First-principles data

Mn5Si3-type Y5Si3, Au_Si, on 1 of 12 sublattice sites / r²SCAN / lattice parameter a 8.462 Å / c lattice constant 6.420 Å / average distance from the dopant site to its 11 nearest neighbors 3.229 Å / ΔV_atom/V_atom 0.653 %
Zr5Ti3N8 in P4/mmm, P_N (site 2 of 5), 12.5% P substitution / r²SCAN / lattice parameter a 3.184 Å / c lattice constant 19.45 Å / average distance from the dopant site to its 6 nearest neighbors 2.686 Å / ΔV_atom/V_atom 9.921 %